[LAK on r2SCAN geometries] amorphous In-Ga-Zn oxide (In:Ga:Zn = 1:1:2), O atom (neighbours Ga at 1.89 Å (which has 4 O), Zn at 1.97 Å (3 O), Zn at 2.13 Å (4 O), In at 2.60 Å (6 O); 3.42 Å from the defect) at an O vacancy (charge +1; the missing O was bonded to 1 In, 1 Ga and 2 Zn; nearest metals Zn at 1.9 Å, Zn at 1.9 Å, In at 2.2 Å, Ga at 2.9 Å and Ga at 3.6 Å) (remark: a learned potential made the glass; it may ionize in a larger cell; this form is never the stable one in HSE06): N_s↑ − N_s↓ in the atom's PAW sphere = 0.003 electrons, n_p↑ − n_p↓ within the atomic PAW sphere = 0.042 electrons
[HSE06 on r2SCAN geometries] underdense amorphous InGaZnO₄ of density 4.75 g/cm³, Ga atom (neighbours O at 1.83, 1.85 and 1.89 Å; nearest metal Ga at 2.90 Å; 1.66 Å from the defect) with the most spin in its sphere at an O vacancy (charge +1; the missing O was bonded to 2 Ga and 1 Zn; nearest metals Ga at 1.7 Å, Ga at 1.9 Å, Zn at 2.3 Å, Ga at 3.6 Å and In at 3.8 Å) (remark: a learned potential made the glass; this form is never the stable one in HSE06): N_s↑ − N_s↓ in the atom's PAW sphere = 0.056 electrons, n_p↑ − n_p↓ within the atomic PAW sphere = 0.069 electrons, d spin density integrated over the atom's PAW sphere = 0.017 electrons
[HSE06 on r2SCAN geometries] gallium zinc oxide (amorphous, 1 Ga per 2 Zn), Zn atom (neighbours O at 1.93, 1.94, 1.96 and 1.97 Å; nearest metal Zn at 2.78 Å; 4.0 Å from the defect) at an O vacancy (charge +1; the missing O was bonded to 1 Ga and 3 Zn; nearest metals Zn at 2.0 Å, Zn at 2.1 Å, Zn at 2.3 Å, Zn at 3.0 Å and Ga at 3.0 Å) (remark: a learned potential made the glass; this form is never the stable one in HSE06): N_s↑ − N_s↓ in the atom's PAW sphere = -0.002 electrons, n_p↑ − n_p↓ within the atomic PAW sphere = -0.002 electrons, d spin density integrated over the atom's PAW sphere = 0.002 electrons
[LAK on r2SCAN geometries] a-InGaZnO (In:Ga:Zn = 1:3:6), Zn atom (neighbours O at 1.93, 2.00, 2.15 and 2.17 Å; H at 1.73 Å; nearest metal Ga at 2.74 Å; 1.73 Å from the defect) at an O vacancy holding one H (charge 0; as H on metal; the missing O was bonded to 2 Ga and 1 Zn; nearest metals Ga at 1.8 Å, Zn at 2.0 Å, Ga at 2.4 Å, Zn at 2.5 Å and Zn at 3.1 Å) (remark: a learned potential made the glass; it may ionize in a larger cell; this form is never the stable one in HSE06): N_s↑ − N_s↓ in the atom's PAW sphere = 0.016 electrons, n_p↑ − n_p↓ within the atomic PAW sphere = 0.017 electrons, d spin density integrated over the atom's PAW sphere = 0.010 electrons
[HSE06 on r2SCAN geometries] gallium zinc oxide (amorphous, 1 Ga per 1 Zn), O atom (neighbours Ga at 1.88 Å (which has 4 O), Ga at 1.91 Å (4 O), Ga at 1.92 Å (4 O); 2.91 Å from the defect) at an O vacancy (charge +1; the missing O was bonded to 1 Ga and 2 Zn; nearest metals Ga at 1.6 Å, Zn at 1.6 Å, Zn at 2.5 Å, Ga at 3.3 Å and Ga at 3.3 Å) (remark: a learned potential made the glass; this form is never the stable one in HSE06): N_s↑ − N_s↓ in the atom's PAW sphere = 0.011 electrons, n_p↑ − n_p↓ within the atomic PAW sphere = 0.061 electrons
[r2SCAN meta-GGA] gallium zinc oxide (amorphous, 5 Ga per 1 Zn), H atom (neighbours Ga at 1.62 Å (which has 3 O), Zn at 1.79 Å (3 O); nearest O at 2.58 and 2.61 Å) at an O vacancy holding one H (charge 0; as H on metal; the missing O was bonded to 2 Ga and 1 Zn; nearest metals Ga at 1.8 Å, Ga at 2.0 Å, Zn at 2.4 Å, Ga at 3.1 Å and Ga at 3.1 Å) (remark: a learned potential made the glass; this form is never the stable one in HSE06): N_s↑ − N_s↓ in the atom's PAW sphere = 0.002 electrons
[LAK on r2SCAN geometries] a-InGaZnO (In:Ga:Zn = 2:1:3), In atom (neighbours O at 2.12, 2.21, 2.22, 2.23, 2.29 and 2.31 Å; nearest metal Zn at 3.06 Å; 3.09 Å from the defect) at interstitial H (charge 0; as H on metal; nearest metals Zn at 1.7 Å, In at 2.0 Å, Zn at 2.8 Å, Zn at 2.9 Å and Zn at 3.0 Å) (remark: a learned potential made the glass; the structure isn't a minimum in HSE06; this form is never the stable one in HSE06): N_s↑ − N_s↓ in the atom's PAW sphere = -0.002 electrons, n_p↑ − n_p↓ within the atomic PAW sphere = -0.002 electrons, d spin density integrated over the atom's PAW sphere = 0.000 electrons
[HSE06 on r2SCAN geometries] a-InGaZnO (In:Ga:Zn = 1:2:1), Ga atom (neighbours O at 1.83, 1.86 and 1.87 Å; nearest metal Zn at 2.91 Å; 1.9 Å from the defect) with the most spin in its sphere at an O vacancy (charge +1; the missing O was bonded to 2 Ga and 1 Zn; nearest metals Zn at 1.8 Å, Ga at 1.9 Å, Ga at 2.3 Å, Ga at 2.9 Å and Ga at 3.6 Å) (remark: a learned potential made the glass; this form is never the stable one in HSE06): N_s↑ − N_s↓ in the atom's PAW sphere = 0.105 electrons, n_p↑ − n_p↓ within the atomic PAW sphere = 0.114 electrons, d spin density integrated over the atom's PAW sphere = 0.010 electrons
[HSE06 on r2SCAN geometries] a-InGaZnO (In:Ga:Zn = 1:4:1), In atom (neighbours O at 2.00, 2.03, 2.08, 2.36 and 2.45 Å; nearest metal Ga at 3.01 Å; 4.17 Å from the defect) at interstitial H (charge 0; as H on metal; nearest metals Zn at 1.7 Å, Zn at 1.8 Å, Ga at 2.9 Å, Ga at 3.0 Å and In at 3.1 Å) (remark: a learned potential made the glass; the structure isn't a minimum in HSE06; this form is never the stable one in HSE06): N_s↑ − N_s↓ in the atom's PAW sphere = -0.001 electrons, n_p↑ − n_p↓ within the atomic PAW sphere = 0.000 electrons, d spin density integrated over the atom's PAW sphere = 0.001 electrons
[HSE06 on r2SCAN geometries] a-InGaZnO (In:Ga:Zn = 2:1:1), In atom (neighbours O at 2.12, 2.16, 2.20, 2.22, 2.23 and 2.30 Å; nearest metal Zn at 2.89 Å; 4.72 Å from the defect) at an O vacancy (charge +1; the missing O was bonded to 1 In, 2 Ga and 1 Zn; nearest metals Ga at 1.8 Å, Ga at 1.9 Å, In at 2.2 Å, Zn at 2.2 Å and In at 3.7 Å) (remark: a learned potential made the glass; this form is never the stable one in HSE06): N_s↑ − N_s↓ in the atom's PAW sphere = 0.003 electrons, n_p↑ − n_p↓ within the atomic PAW sphere = 0.002 electrons, d spin density integrated over the atom's PAW sphere = 0.001 electrons
[HSE06 on r2SCAN geometries] indium zinc oxide (amorphous, 1 In per 1 Zn), O atom (neighbours Zn at 1.98 Å (which has 5 O), Zn at 2.02 Å (4 O), Zn at 2.02 Å (4 O), In at 2.16 Å (5 O); 2.42 Å from the defect) at interstitial H (charge 0; as H on metal; nearest metals Zn at 1.7 Å, In at 2.1 Å, In at 2.4 Å, In at 3.0 Å and In at 3.3 Å) (remark: a learned potential made the glass; the structure isn't a minimum in HSE06; this form is never the stable one in HSE06): N_s↑ − N_s↓ in the atom's PAW sphere = 0.004 electrons, n_p↑ − n_p↓ within the atomic PAW sphere = 0.135 electrons
[r2SCAN meta-GGA] Ga₂O₃ in the amorphous state, Ga atom (neighbours O at 1.87, 1.88, 1.95 and 2.01 Å; H at 2.12 Å; nearest metal Ga at 2.63 Å; 1.9 Å from the defect) at an O vacancy holding one H (charge 0; as H on metal; the missing O was bonded to 3 Ga; nearest metals Ga at 1.7 Å, Ga at 1.9 Å, Ga at 2.1 Å, Ga at 2.8 Å and Ga at 3.1 Å) (remark: a learned potential made the glass; this form is never the stable one in HSE06): N_s↑ − N_s↓ in the atom's PAW sphere = 0.060 electrons, n_p↑ − n_p↓ within the atomic PAW sphere = 0.044 electrons, d spin density integrated over the atom's PAW sphere = 0.013 electrons